| Formula | Symmetry | Functional | Remark | Result |
|---|---|---|---|---|
| B1 BaO | - | DFT-r2SCAN | - | net spin moment 0.00 Bohr magnetons per atom |
| orthorhombic BiCd2Cs2Sb | Pmm2 | r2SCAN with spin-orbit coupling | - | r²SCAN bandgap Eg with SOC 0.00 eV; r2SCAN topological gap 0.00 eV |
| D03 AlCu3 | - | DFT-r2SCAN | - | energy width ΔE of the transparent range above the lowest plasmon resonance 0.01 eV; hyperbolic bandwidth 0.00 eV; chroma 48; CIELAB L* 91; color coordinate a* 5; b* color value (+ yellow, − blue) 48 |
| Ag7Sn | P-6m2 | DFT-r2SCAN | - | volume 18.0 Å3/atom |
| orthorhombic BiCl6Sb | Fddd | r2SCAN+rVV10 | - | calculated Eg^dir 1.91 eV |
| orthorhombic Na2NiSe2 | Cmc2_1 | DFT-r2SCAN | without LO-TO splitting | top zone-centre optical mode 285 cm-1 |
| monoclinic AsCu2S4Sb | P2_1/c | DFT-HSE06 | - | calculated band gap 1.53 eV |
| tetragonal HgPd3 | I4/mmm | linear response in r2SCAN | - | electron-phonon coupling constant λ (r2SCAN) 0.16 |